DFT results

Compound & Symmetry & Case & Theory & Result & expt. \\
\hline
alpha-quartz silica & P3221, no. 154 & evaluated at temperature T = 300 K & r2SCAN & lattice thermal conductivity 6.4 W/(m K); isotopically pure lattice thermal conductivity 6.5 W/(m K); lattice thermal conductivity in 100 nm grains 5.2 W/(m K); lattice thermal diffusivity 3.3 mm²/s; isochoric heat capacity 1.94 MJ/(m³ K); heat capacity weighted anharmonic linewidth percent of frequency 1.8 & thermal conductivity = 7.8 W/(m K) (quartz, laboratory mineral value) \\
Na3LiPb2O6 & C2/m, no. 12 & evaluated at temperature T = 300 K & r2SCAN & lattice thermal conductivity 2.4 W/(m K); isotopically pure lattice thermal conductivity 2.4 W/(m K); lattice thermal conductivity in 100 nm grains 1.8 W/(m K); lattice thermal diffusivity 0.84 mm²/s; isochoric heat capacity 2.81 MJ/(m³ K); heat capacity weighted anharmonic linewidth percent of frequency 7.4 & - \\
Ca3RhO6 & R-3 & at 300 K & r2SCAN & lattice thermal conductivity (a) 7.3 W/(m K); lattice thermal conductivity (b) 7.3 W/(m K); lattice thermal conductivity (c) 6.5 W/(m K) & - \\
monoclinic Ga2S3 & Cc & at 300 K & r2SCAN & lattice thermal conductivity 8.6 W/(m K); isotopically pure lattice thermal conductivity 8.7 W/(m K); lattice thermal conductivity in 100 nm grains 4.5 W/(m K); lattice thermal diffusivity 5.1 mm²/s; isochoric heat capacity 1.68 MJ/(m³ K); heat capacity weighted anharmonic linewidth percent of frequency 0.92 & - \\
BiScS3 & P21/m, no. 11 & evaluated at temperature T = 300 K & r2SCAN+rVV10 & lattice thermal conductivity (a) 2.2 W/(m K); lattice thermal conductivity (b) 4.7 W/(m K); lattice thermal conductivity (c) 1.8 W/(m K) & - \\
As2TeSe2 & C2/m, no. 12 & evaluated at temperature T = 300 K & r2SCAN+rVV10 & lattice thermal conductivity (a) 0.62 W/(m K); lattice thermal conductivity (b) 2.7 W/(m K); lattice thermal conductivity (c) 0.83 W/(m K) & - \\
Sr2Sn & Pnma & at 300 K & r2SCAN & lattice thermal conductivity 1.1 W/(m K); isotopically pure lattice thermal conductivity 1.1 W/(m K); lattice thermal conductivity in 100 nm grains 0.86 W/(m K); lattice thermal diffusivity 1.0 mm²/s; isochoric heat capacity 1.06 MJ/(m³ K); heat capacity weighted anharmonic linewidth percent of frequency 2.0 & - \\
CuHg2InS4 & Pmn21 & at 300 K & r2SCAN & lattice thermal conductivity (a) 1.7 W/(m K); lattice thermal conductivity (b) 0.93 W/(m K); lattice thermal conductivity (c) 1.1 W/(m K) & - \\